First-principles data

Formula & Space group & Case & Method & ΔE$_{sub}$ [eV] \\
\hline
Mg$_{2}$HfIn intermetallic & P4/mmm & Nb replacing Hf, 1 in 8 & DFT-HSE06 & 0.48 \\